{"formula": "MgTaCoAu", "sg": "P4mm", "xc": "PBEsol+DMFT", "largest screened d-shell local moment in the paramagnetic phase [μ_B]": 0.352, "maximum instantaneous local moment of a d shell [μ_B]": 1.449, "quasiparticle mass enhancement 1/Z": 1.307}
{"formula": "NiPd3Au3Al", "sg": "C222", "xc": "SG4", "remark": "doubtful: it includes the strain energy of another functional's geometry", "ΔE vs. C2/c order [meV atom⁻¹]": -7.472}